DFT (LDA) gives rock salt InSb (space group Fm-3m) ((001)-plane biaxial strain: +1%) a frequency of the lowest Γ-point optical mode (negative values denote imaginary frequencies) of 96.80 1/cm. SevenNet-0 (machine-learned potential) gives TaNb5C3N3 (space group Cm) a frequency of the lowest Γ-point optical mode (negative values denote imaginary frequencies) of 28.46 1/cm. SevenNet-l3i5 (machine-learned potential) predicts that ScYAl2O6 (space group P4/mmm) has a frequency of the lowest Γ-point optical mode (negative values denote imaginary frequencies) of -300.5 1/cm. PET-OMAD-S (machine-learned potential) predicts that wurtzite InAs (+3% equibiaxial strain in (0001), other strain components zero) has a frequency of the lowest Γ-point optical mode (negative values denote imaginary frequencies) of 43.74 1/cm. DFT-PBE predicts that LiBiGe2O6 (space group P4/mmm) (under 12 GPa) has a frequency of the lowest Γ-point optical mode (negative values denote imaginary frequencies) of -221.6 1/cm. CHGNet 0.3.0 (machine-learned potential) gives NbC (space group P63/mmc) a frequency of the lowest Γ-point optical mode (negative values denote imaginary frequencies) of 120.6 1/cm. DFT (LDA) gives Mo2SeTe3 (space group P3m1) (uniaxially strained by +2% along [11-20]) a frequency of the lowest Γ-point optical mode (negative values denote imaginary frequencies) of 25.65 1/cm. PET-MAD-S 1.6+D3(BJ) (machine-learned potential) predicts that Al8Te3Se3S2 (space group Pm) has a frequency of the lowest Γ-point optical mode (negative values denote imaginary frequencies) of 17.09 1/cm.